First-principles data

1. beta-cobalt tetraborate: r2SCAN+U vibrational free energy at 50 K 122 meV/atom, vibrational free energy at 100 K 122 meV/atom, vibrational free energy at 200 K 119 meV/atom, vibrational free energy at 298 K 112 meV/atom, vibrational free energy at 600 K 66 meV/atom, vibrational free energy at 1000 K -43 meV/atom
2. ZrCrAgS4 (space group Imma, #74): r2SCAN vibrational free energy at 50 K 38 meV/atom, vibrational free energy at 100 K 35 meV/atom, vibrational free energy at 200 K 18 meV/atom, vibrational free energy at 298 K -9 meV/atom, vibrational free energy at 600 K -132 meV/atom, vibrational free energy at 1000 K -354 meV/atom